compound; symmetry; functional; result
Tl2CrCl4; I4/mmm; r²SCAN+U+rVV10; site-resolved magnetic moment (Cr) 3.49 μ_B
Cs2SrPuCl6; Pmmn; r²SCAN+U; site-resolved magnetic moment (Pu) 5.46 μ_B
Zr3CrCo8; R3m; r²SCAN; site-resolved magnetic moment (Cr) 3.31 μ_B
Hf2TaFe5B2; P4/mbm; r²SCAN; site-resolved magnetic moment (Hf) -0.05 μ_B